- Pb atom dissolved interstitially in amorphous Al₂O₃, +4 charge state, Fermi level at the middle of the gap, averaged over supercells using the most stable site in each: PBEsol on r2SCAN geometries (remark: not checked against measurements; a learned potential made the glass) solution energy relative to bulk Pb 6.49 eV, solution energy relative to a free Pb atom 3.14 eV
- a-HfO₂, one Kr atom, lowest-energy interstitial site of one cell, centre 1.68 Å from the nearest pristine host atom, shortest contact with the host Kr···O 2.65 Å: rev-vdW-DF2 on r2SCAN+rVV10 geometries (remark: not checked against measurements; a learned potential made the glass; bonds of the glass change) binding energy of the dissolved species in the host (free gas as zero, negative if bound) 2.36 eV
- a-TiO₂, one Ne atom, lowest-energy interstitial site of one cell, centre 2.39 Å from the nearest pristine host atom, shortest contact with the host Ne···O 2.51 Å: rev-vdW-DF2 on r2SCAN+rVV10 geometries (remark: not checked against measurements; a learned potential made the glass) binding energy of the dissolved species in the host (free gas as zero, negative if bound) 0.34 eV
- TaSi2 (P6222), Co on Si's site: optB86b-vdW on r2SCAN geometries (remark: not checked against measurements) Co impurity formation energy, referenced to bulk Co and bulk Si 0.86 eV
- molybdenum monophosphide (P6̄m2, #187), Co-on-Mo substitution (CoMo): PBEsol on r2SCAN geometries (remark: not checked against measurements) Co impurity formation energy, referenced to bulk Co and bulk Mo 1.53 eV
- Si₃₀B₈O₇₂ model of borosilicate glass with four B for every 15 Si, one Ar atom, lowest-energy interstitial site of one cell, centre 3.02 Å from the nearest pristine host atom, shortest contact with the host Ar···O 3.20 Å: r2SCAN on r2SCAN+rVV10 geometries (remark: not checked against measurements; the glass is a bond-switching model) binding energy of the dissolved species in the host (free gas as zero, negative if bound) -0.05 eV
- carbon-doped oxide (SiCOH) with one CH3 for every three Si (amorphous Si₃₀C₁₀O₅₅H₃₀ model), one Cl2 molecule, lowest-energy interstitial site of one cell, centre 2.39 Å from the nearest pristine host atom, shortest contact with the host Cl···H 2.69 Å: r2SCAN+rVV10 (remark: not checked against measurements; the glass is a bond-switching model) binding energy of the dissolved species in the host (free gas as zero, negative if bound) -0.49 eV, E_sol(with ZPE) − E_sol(without ZPE) 0.02 eV
- HfN (Fm-3m), Ni on N's site, rich limits set by the pure elements or spontaneous vacancies, ignoring other compounds: DFT (r2SCAN) (remark: not checked against measurements) defect formation energy of dissolved Ni, Hf-rich chemical potentials, bulk Ni reference 1.48 eV, defect formation energy of dissolved Ni, N-rich chemical potentials, bulk Ni reference 2.36 eV
- Ga atom dissolved interstitially in amorphous Si₃N₄, +1 charge state, Fermi level at the middle of the gap, averaged over supercells using the most stable site in each: DFT (r2SCAN) (remark: not checked against measurements; a learned potential made the glass; the guest binds to a flaw of the glass in some cells; the glass settled further in some cells) solution energy relative to bulk Ga 1.07 eV, solution energy relative to a free Ga atom -1.77 eV
- zirconium boride (P6/mmm, #191), Ru-on-B substitution (RuB), rich limits from the elemental reference phases or the onset of spontaneous vacancy formation, neglecting secondary compound phases: RPBE on r2SCAN geometries (remark: not checked against measurements; may not be converged with the cell's size) defect formation energy of dissolved Ru, Zr-rich chemical potentials, bulk Ru reference 4.07 eV, defect formation energy of dissolved Ru, B-rich chemical potentials, bulk Ru reference 5.56 eV
- amorphous hydrogenated silicon nitride (SiN:H) with 20 atomic percent hydrogen (simulation cell Si₄₄N₆₂H₂₆), one HF molecule, lowest-energy interstitial site of one cell, centre 2 Å from the nearest pristine host atom, shortest contact with the host H···N 1.57 Å: r2SCAN+rVV10 (remark: not checked against measurements; the glass is a bond-switching model; for the intact gas, which may also react with the glass) binding energy of the dissolved species in the host (free gas as zero, negative if bound) -0.61 eV, E_sol(with ZPE) − E_sol(without ZPE) 0.06 eV
- a-SiCN:H with 21 at.% H (modeled as Si₄₆N₃₂C₂₆H₂₈), one N2 molecule, lowest-energy interstitial site of one cell, centre 2.36 Å from the nearest pristine host atom, shortest contact with the host N···H 2.20 Å: PBE0-D3(BJ) on r2SCAN+rVV10 geometries (remark: not checked against measurements; the glass is a bond-switching model; for the intact gas, which may also react with the glass) binding energy of the dissolved species in the host (free gas as zero, negative if bound) -0.28 eV
- zirconium(III) nitride (Fm3̄m, #225), Ru-on-Zr substitution (RuZr): optB86b-vdW on r2SCAN geometries (remark: not checked against measurements) Ru impurity formation energy, referenced to bulk Ru and bulk Zr 5.09 eV
- elemental rhodium (Fm3̄m, #225), interstitial P (Pᵢ), most favorable site, P 6-fold coordinated to Rh, μ_P referenced to PH₃ consumed and H₂ formed: RPBE on rescaled r2SCAN geometries (remark: not checked against measurements) E_sol (no ZPE) 0.66 eV, zero-point-corrected dissolution energy (zero-point term from r²SCAN) 0.51 eV
- OSG (SiCOH) with a Si-CH₂-Si to Si-O-Si ratio of 1:3 (Si₃₂C₁₆O₄₈H₃₂ cell), one CO molecule, lowest-energy interstitial site of one cell, centre 3.36 Å from the nearest pristine host atom, shortest contact with the host C···H 2.92 Å: r2SCAN+rVV10 (remark: not checked against measurements; the glass is a bond-switching model) binding energy of the dissolved species in the host (free gas as zero, negative if bound) -0.30 eV, E_sol(with ZPE) − E_sol(without ZPE) 0.02 eV
- cobalt disilicide (Fm3̄m, #225), Ta-on-Co substitution (TaCo): DFT (r2SCAN) (remark: not checked against measurements) Ta impurity formation energy, referenced to bulk Ta and bulk Co 2.91 eV
- Al atom dissolved interstitially in amorphous TaC, starting positions at the largest voids, after relaxation, mean over sites: DFT (r2SCAN) (remark: not checked against measurements; a learned potential made the glass; the glass settled further at some sites) solution energy relative to bulk Al -0.37 eV
- Nb₄N₃ (I4/mmm, #139), interstitial Ru (Ruᵢ): PBEsol on r2SCAN geometries (remark: not checked against measurements) solution energy of Ru relative to bulk Ru 5.28 eV
- sp²-bonded a-BN with one extra Li atom, +1 charge state, Fermi level at the middle of the gap, averaged over supercells using the most stable site in each: PBEsol on r2SCAN geometries (remark: not checked against measurements; the glass is a bond-switching model; the glass settled further in some cells) solution energy relative to bulk Li -1.70 eV, solution energy relative to a free Li atom -3.38 eV
- niobium subnitride (P3̄1m, #162), Cu-on-N substitution (CuN), lowest-energy inequivalent site, rich limits bounded by the elemental phases or spontaneous vacancy formation, competing compounds not considered: DFT (r2SCAN) (remark: not checked against measurements) defect formation energy of dissolved Cu, Nb-rich chemical potentials, bulk Cu reference 2.93 eV, defect formation energy of dissolved Cu, N-rich chemical potentials, bulk Cu reference 6.09 eV
- amorphous SiOCN containing 11 atomic percent hydrogen (modeled as Si₄₀O₄₀N₁₈C₁₀H₁₄), one Cl2 molecule, lowest-energy interstitial site of one cell, centre 3.14 Å from the nearest pristine host atom, shortest contact with the host Cl···H 2.40 Å: r2SCAN+rVV10 (remark: not checked against measurements; the glass is a bond-switching model; for the intact gas, which may also react with the glass) binding energy of the dissolved species in the host (free gas as zero, negative if bound) -0.76 eV, E_sol(with ZPE) − E_sol(without ZPE) 0.02 eV
- Ti atom dissolved interstitially in amorphous W₂N, starting positions at the largest voids, after relaxation, mean over sites: DFT (r2SCAN) (remark: not checked against measurements; a learned potential made the glass; the glass settled further at some sites) solution energy relative to bulk Ti -1.78 eV
- TaC (Fm-3m), Ni on Ta's site, rich limits set by the pure elements or spontaneous vacancies, ignoring other compounds: RPBE on r2SCAN geometries (remark: not checked against measurements) defect formation energy of dissolved Ni, Ta-rich chemical potentials, bulk Ni reference 2.54 eV, defect formation energy of dissolved Ni, C-rich chemical potentials, bulk Ni reference 2.13 eV
- HfC (Fm-3m), interstitial H, most stable site, H next to 1 C, H taken from H2 gas: r2SCAN+rVV10 on rescaled r2SCAN geometries (remark: not checked against measurements) E_sol (no ZPE) 0.78 eV, zero-point-corrected dissolution energy (zero-point term from r²SCAN) 0.95 eV
- scandium trialuminide (Pm3̄m, #221), Au-on-Al substitution (AuAl): PBEsol on r2SCAN geometries (remark: not checked against measurements) Au impurity formation energy, referenced to bulk Au and bulk Al -0.78 eV
- Cd atom dissolved interstitially in amorphous SiO₂, defect charge 0, energetically preferred site of each cell, arithmetic mean over cells: PBEsol on r2SCAN geometries (remark: not checked against measurements; a learned potential made the glass) solution energy relative to bulk Cd 1.18 eV, solution energy relative to a free Cd atom -0.02 eV
- Al atom dissolved interstitially in amorphous W₄N, starting positions at the largest voids, after relaxation, mean over sites: DFT (r2SCAN) (remark: not checked against measurements; a learned potential made the glass) solution energy relative to bulk Al 0.58 eV
- excess Bi atom dissolved in fluorosilicate glass (SiOF) at 7% F, -1 charge state, Fermi level at the middle of the gap, averaged over supercells using the most stable site in each: r2SCAN+rVV10 on r2SCAN geometries (remark: not checked against measurements; the glass is a bond-switching model) solution energy relative to bulk Bi 4.85 eV, solution energy relative to a free Bi atom 2.31 eV
- iridium (Fm3̄m, #225), interstitial B (Bᵢ), most favorable site, B 6-fold coordinated to Ir, μ_B referenced to B₂H₆ consumed and H₂ formed: PBEsol on rescaled r2SCAN geometries (remark: the same calculation in r2SCAN missed its lab check on heats of solution) E_sol (no ZPE) 1.11 eV, zero-point-corrected dissolution energy (zero-point term from r²SCAN) 0.81 eV
- Li atom dissolved interstitially in amorphous Ta₃₆Si₁₄N₅₀, starting positions at the largest voids, after relaxation, mean over sites: PBEsol on r2SCAN geometries (remark: not checked against measurements; a learned potential made the glass; the glass settled further at some sites) solution energy relative to bulk Li -1.24 eV
- Zn atom dissolved interstitially in amorphous SiO₂, +2 charge state, Fermi level at the middle of the gap, averaged over supercells using the most stable site in each: DFT (r2SCAN) (remark: not checked against measurements; a learned potential made the glass) solution energy relative to bulk Zn 2.91 eV, solution energy relative to a free Zn atom 1.43 eV
- interstitial La in PSG, P/Si = 0.125, defect charge 0, energetically preferred site of each cell, arithmetic mean over cells: PBEsol on r2SCAN geometries (remark: not checked against measurements; the glass is a bond-switching model) solution energy relative to bulk La -1.70 eV, solution energy relative to a free La atom -6.45 eV